Computed values

CsSbP2O8 [P-3], N substituting for O (4-fold site), 12.5% N; r²SCAN+D3(BJ); total magnetic moment per cell: 1 μ_B; largest single-site spin moment (m<sub>max</sub>): 0.318 μ_B
zinc-blende mercury sulfide, neutral point defect S<sub>i</sub>, simulation box of 32 atoms; LDA (remark: doubtful); total magnetic moment per cell: 0.243 μ_B; largest single-site spin moment (m<sub>max</sub>): 0.076 μ_B
Ga<sub>3</sub>InSe<sub>3</sub>S [P3m1, #156], point defect Ge<sub>Ga</sub> (next to 1 Ga and 3 S), 1 out of 12; LDA (remark: doubtful: the moment doesn't fit the electron count, so bands are partly filled on this k-mesh); total magnetic moment per cell: 0.610 μ_B; largest single-site spin moment (m<sub>max</sub>): 0.108 μ_B
Al<sub>3</sub>GaN<sub>4</sub> [P-43m, #215], point defect C<sub>N</sub>, x_C = 25%; PBE; total magnetic moment per cell: 0.994 μ_B; largest single-site spin moment (m<sub>max</sub>): 0.449 μ_B
VMnO<sub>4</sub> [Cmmm, #65], point defect Ti<sub>V</sub>, x_Ti = 12.5%; HSE06; total magnetic moment per cell: 31 μ_B; largest single-site spin moment (m<sub>max</sub>): 2.648 μ_B
triclinic Na₂H₆SeSO₁₀ [P1], substitutional Pb on the Na site (site 1 of 2), 1-in-4 replacement; r²SCAN+rVV10; total magnetic moment per cell: 1 μ_B; largest single-site spin moment (m<sub>max</sub>): 0.238 μ_B
Sr2TiO4 [Immm], neutral Ti vacancy, under -0.75% of biaxial strain in the (100) plane, 35-atom cell; PBEsol; total magnetic moment per cell: 4 μ_B; largest single-site spin moment (m<sub>max</sub>): 0.590 μ_B
titanium orthosilicate [C2, #5], point defect F<sub>O</sub> (site 4 of 5), x_F = 12.5%; PBEsol; total magnetic moment per cell: 1 μ_B; largest single-site spin moment (m<sub>max</sub>): 0.462 μ_B
ZnMgO<sub>2</sub> [P-4m2, #115], neutral point defect V<sub>Zn</sub>, simulation box of 32 atoms; PBEsol; total magnetic moment per cell: 2 μ_B; largest single-site spin moment (m<sub>max</sub>): 0.263 μ_B
fluorite cadmium fluoride [Fm-3m, #225], neutral point defect V<sub>Cd</sub>, simulation box of 24 atoms; WC; total magnetic moment per cell: 1.995 μ_B; largest single-site spin moment (m<sub>max</sub>): 0.155 μ_B
Al4Se3S [P3m1], Ge substituting for Al (site 4 of 4), 1 in 16; r²SCAN+D3(BJ) (remark: doubtful); total magnetic moment per cell: 0.109 μ_B; largest single-site spin moment (m<sub>max</sub>): 0.005 μ_B
Al<sub>5</sub>GaSb<sub>6</sub> [Pm, #6], neutral point defect V<sub>Sb</sub> (site 3 of 6), simulation box of 24 atoms; PBE0 (remark: doubtful); total magnetic moment per cell: 0.000 μ_B; largest single-site spin moment (m<sub>max</sub>): 0.000 μ_B
sodium yttrium sulfide [R-3m, #166], point defect Cd<sub>Na</sub>, x_Cd = 25%; PBE0 (remark: doubtful); total magnetic moment per cell: 0.000 μ_B; largest single-site spin moment (m<sub>max</sub>): 0.000 μ_B
9R-zinc sulfide, point defect Ga<sub>Zn</sub> (site 2 of 3), x_Ga = 8.33%; PBE (remark: doubtful); total magnetic moment per cell: 0.185 μ_B; largest single-site spin moment (m<sub>max</sub>): 0.038 μ_B
GaIn<sub>3</sub>Se<sub>3</sub>S [P3m1, #156], neutral point defect In<sub>Se</sub> (site 1 of 3), simulation box of 32 atoms; PBE+D3(BJ) (remark: doubtful); total magnetic moment per cell: 0.334 μ_B; largest single-site spin moment (m<sub>max</sub>): 0.039 μ_B
HfSSe [P-3m1, #164], neutral point defect V<sub>S</sub>, simulation box of 24 atoms; LDA (remark: doubtful: the moment doesn't fit the electron count, so bands are partly filled on this k-mesh); total magnetic moment per cell: 1.488 μ_B; largest single-site spin moment (m<sub>max</sub>): 0.176 μ_B
GeSi<sub>2</sub>N<sub>4</sub> [Cc, #9], point defect Sb<sub>Si</sub> (site 2 of 2), 1 out of 8; PBEsol (remark: doubtful); total magnetic moment per cell: 0.483 μ_B; largest single-site spin moment (m<sub>max</sub>): 0.092 μ_B
SnSi<sub>9</sub> [Cm, #8], neutral point defect V<sub>Si</sub> (site 5 of 9), simulation box of 30 atoms; LDA (remark: doubtful); total magnetic moment per cell: 0.220 μ_B; largest single-site spin moment (m<sub>max</sub>): 0.018 μ_B
GaInTe<sub>2</sub>, point defect Hg<sub>Ga</sub> in a sheet, 1 out of 9; PBE (remark: doubtful: a missing or small moment may come from starting with too little spin, or none); total magnetic moment per cell: 0.000 μ_B; largest single-site spin moment (m<sub>max</sub>): 0.000 μ_B
Mn2CoAl [F-43m], neutral Al-on-Co antisite, 32-atom cell; PBEsol (remark: doubtful); total magnetic moment per cell: 16 μ_B; largest single-site spin moment (m<sub>max</sub>): 2.362 μ_B
Al<sub>4</sub>SeS<sub>3</sub> [P3m1, #156], neutral point defect V<sub>Al</sub> (site 3 of 4), simulation box of 32 atoms; LDA (remark: doubtful); total magnetic moment per cell: 0.071 μ_B; largest single-site spin moment (m<sub>max</sub>): 0.006 μ_B
SnK<sub>2</sub>As<sub>2</sub> [C2/c, #15], point defect Sb<sub>Sn</sub>, 1 out of 6; PBEsol (remark: doubtful: it relaxed to a cell whose proportions differ from the given one's by over 8%); total magnetic moment per cell: 1 μ_B; largest single-site spin moment (m<sub>max</sub>): 0.073 μ_B
Zn<sub>4</sub>SeS<sub>3</sub> [P-43m, #215], point defect In<sub>Zn</sub>, 1 out of 16; r²SCAN+D3(BJ); total magnetic moment per cell: 0.926 μ_B; largest single-site spin moment (m<sub>max</sub>): 0.166 μ_B
Zn<sub>5</sub>MgS<sub>3</sub>Te<sub>3</sub> [Pm, #6], point defect Cu<sub>Zn</sub> (site 2 of 5), 1 out of 10; r2SCAN (remark: doubtful: the moment doesn't fit the electron count, so bands are partly filled on this k-mesh); total magnetic moment per cell: 0.556 μ_B; largest single-site spin moment (m<sub>max</sub>): 0.121 μ_B